DFT results

Compound	Space group	System	Theory	Remark	Result
V2CuAuSe4	P-6m2	-	GGA-PBE	-	density of states within about 0.2 eV of the Fermi energy 0.518 states/eV per atom
Al6TaTi	Cmmm	-3% biaxial strain in the (001) plane	GGA-PBE	-	density of states within about 0.2 eV of the Fermi energy 0.300 states/eV per atom
L12 Cu3Au	Pm-3m	at 8 GPa	GGA-PBEsol	-	density of states within about 0.2 eV of the Fermi energy 0.241 states/eV per atom; direction-averaged ωp 7.259 eV; (ρλ)_avg over directions 9.543 10⁻¹⁶ Ω m²
ReSSe	P-3m1	-	LDA	-	density of states within about 0.2 eV of the Fermi energy 0.628 states/eV per atom
ordered Ta0.4Nb0.6N	C2/m	-	TPSS	-	density of states within about 0.2 eV of the Fermi energy 0.390 states/eV per atom
VZrHfTe6	P3m1	-	GGA-PBEsol	-	density of states within about 0.2 eV of the Fermi energy 0.490 states/eV per atom; spin polarization ratio near the Fermi energy 43.16 %; largest on-site spin moment 1.610 μ_B
Sn4C3Ge	P3m1	-	rev-vdW-DF2	-	density of states within about 0.2 eV of the Fermi energy 0.239 states/eV per atom
CuSc	Pm-3m	on the lattice of YCu	LDA	-	density of states within about 0.2 eV of the Fermi energy 0.781 states/eV per atom; average electron speed at the Fermi level 4.415 10⁵ m/s
TaWMoS6	P3m1	+1.5% biaxial strain in the (0001) plane, other dimensions held	r²SCAN	-	density of states within about 0.2 eV of the Fermi energy 0.261 states/eV per atom
FeRu	Cmmm	-	LDA	-	density of states within about 0.2 eV of the Fermi energy 1.363 states/eV per atom; average electron speed at the Fermi level 3.736 10⁵ m/s; spin polarization ratio near the Fermi energy -11.39 %; largest on-site spin moment 2.259 μ_B
D022 Al3Zr	I4/mmm	on the lattice of ZrGa3	GGA-PBEsol	-	density of states within about 0.2 eV of the Fermi energy 0.309 states/eV per atom; direction-averaged ωp 4.697 eV; bare c-axis plasma frequency ωp,c 4.393 eV; (ρλ)_avg over directions 15.70 10⁻¹⁶ Ω m²; in-plane ρλ product 15.21 10⁻¹⁶ Ω m²; ρ0 × λ (∥ c) 16.77 10⁻¹⁶ Ω m²
NbTaCN	R3m	-	revTPSS	-	density of states within about 0.2 eV of the Fermi energy 0.304 states/eV per atom; average electron speed at the Fermi level 7.816 10⁵ m/s
PbSnPSb	R3m	-	GGA-PBEsol	-	density of states within about 0.2 eV of the Fermi energy 0.421 states/eV per atom; average electron speed at the Fermi level 7.126 10⁵ m/s
ordered Mg0.5Cd0.5CuO2	Pm	+1.2% shear strain between [010] and [100]	GGA-PBEsol	-	density of states within about 0.2 eV of the Fermi energy 0.659 states/eV per atom; spin polarization ratio near the Fermi energy -3.98 %; largest on-site spin moment 0.437 μ_B; stress in shear 0.270 GPa
MoZrGeSi3	Amm2	-	GGA-PBEsol	-	density of states within about 0.2 eV of the Fermi energy 0.381 states/eV per atom
FeLaO2S	P4/mmm	-	RPBE	-	density of states within about 0.2 eV of the Fermi energy 0.525 states/eV per atom; spin polarization ratio near the Fermi energy -55.95 %; largest on-site spin moment 3.010 μ_B
δ′-Ti2N	-	-	LDA	-	density of states within about 0.2 eV of the Fermi energy 0.410 states/eV per atom
SnSi3Ge4	P3m1	+4.5% shear strain between [0001] and [1-100]	GFN1-xTB (tight binding)	-	density of states within about 0.2 eV of the Fermi energy 0.092 states/eV per atom; strain energy per atom 3.976 meV atom⁻¹; stress in shear 1.139 GPa
rutile WO2	-	-	RPBE	doubtful	density of states within about 0.2 eV of the Fermi energy 0.298 states/eV per atom
MoTaSe2Te2	P-6m2	-	vdW-DF-cx	-	density of states within about 0.2 eV of the Fermi energy 0.773 states/eV per atom
ScNi5	P6/mmm	-2.4% uniaxial strain along [0001], other dimensions held	RPBE	-	density of states within about 0.2 eV of the Fermi energy 0.958 states/eV per atom; spin polarization ratio near the Fermi energy -35.38 %; largest on-site spin moment 0.404 μ_B; strain energy per atom 7.952 meV atom⁻¹; stress along the uniaxial loading direction (positive for tension) -7.670 GPa
TiS2	P-3m1	+2.4% biaxial strain in the (0001) plane	GFN1-xTB (tight binding)	doubtful: it relaxed to a cell whose proportions differ from the given one's by over 8%	density of states within about 0.2 eV of the Fermi energy 0.449 states/eV per atom; average electron speed at the Fermi level 0.976 10⁵ m/s; strain energy per atom 7.873 meV atom⁻¹; average in-plane stress (σxx + σyy)/2 (tensile > 0) 2.746 GPa
ordered Ta1.5Nb1.5Sn	Pmm2	-	GGA-PBEsol	-	density of states within about 0.2 eV of the Fermi energy 1.165 states/eV per atom
ordered Sn0.5Ge0.5	Fmmm	+0.75% shear strain between [010] and [100]	PW91	-	density of states within about 0.2 eV of the Fermi energy 0.403 states/eV per atom
Ga4N3As	R3m	-	GGA-PBE	-	density of states within about 0.2 eV of the Fermi energy 0.124 states/eV per atom
ordered NiSi0.75Ge0.25	Pm	-	GGA-PBE	-	density of states within about 0.2 eV of the Fermi energy 0.302 states/eV per atom
Li3Ga	Fm-3m	-	PBE+D3	-	density of states within about 0.2 eV of the Fermi energy 0.383 states/eV per atom; average electron speed at the Fermi level 8.278 10⁵ m/s; shear modulus (VRH average) 17.40 GPa; Hill-averaged Young's modulus 43.26 GPa; elastic stiffness constant C11 36.05 GPa; elastic stiffness constant C12 24.08 GPa
Co3Si2	P-6m2	on the lattice of Ru3Si2	WC	-	density of states within about 0.2 eV of the Fermi energy 1.313 states/eV per atom; spin polarization ratio near the Fermi energy -60.72 %; largest on-site spin moment 1.313 μ_B
Ta2WCN2	Pm	+3.6% uniaxial strain along [001]	r²SCAN	-	density of states within about 0.2 eV of the Fermi energy 0.137 states/eV per atom; strain energy per atom 19.01 meV atom⁻¹; stress along the uniaxial loading direction (positive for tension) 15.06 GPa
LiInO	P4/mmm	-	GGA-PBE	-	density of states within about 0.2 eV of the Fermi energy 0.147 states/eV per atom
hexagonal InNi2	-	-	GGA-PBE	doubtful	density of states within about 0.2 eV of the Fermi energy 0.659 states/eV per atom
In2BSb3	P-3m1	+2% biaxial strain in the (11-20) plane	r²SCAN	-	density of states within about 0.2 eV of the Fermi energy 0.423 states/eV per atom; average in-plane stress (σxx + σyy)/2 (tensile > 0) 1.393 GPa